Computed values

Q: What does DFT (r2SCAN) give for a neutral interstitial hydrogen atom (H_i) in trigonal ordered Cd0.875Hg0.125Se0.875Te0.125 (#156) (calculated in a cell of 48 atoms)?
A: The largest shift of a host atom is 0.252 Å.

Q: What does DFT (r2SCAN) give for a neutral oxygen interstitial (O_i) in triclinic Ba8IrO2 (#2) (calculated in a cell of 33 atoms)?
A: The largest shift of a host atom is 0.670 Å.